a free-standing (-111) film of 6 cation layers cut from monoclinic (P21/c) Hf0.5Zr0.5O2, Hf and Zr in alternate planes, with 2 H2O taken up on each face, doped with 2 Gd for Hf and 1 O vacancy per 44 Å² cell, dopants in the second cation layer at the face with the higher vacuum level before doping by one-shot HSE06 on r2SCAN+rVV10 orbitals and geometries (remark: the same calculation in r2SCAN+rVV10 missed its lab check) -> segregation energy E_seg relative to the centre of the film (negative if favourable) -0.253 eV per Gd
slab model of the antipolar orthorhombic Pbca HfO₂ (001) surface (free-standing, 6 cation layers), indexed on a 10.0 × 5.2 × 5.0 Å cell, bare, doped with 2 Gd for Hf and 1 O vacancy per 52 Å² cell, dopants in the outermost cation layer by one-shot HSE06 on r2SCAN+rVV10 orbitals and geometries (remark: the same calculation in r2SCAN+rVV10 missed its lab check; includes a rearrangement of a face with the dopants in the middle) -> segregation energy E_seg relative to the centre of the film (negative if favourable) -0.636 eV per Gd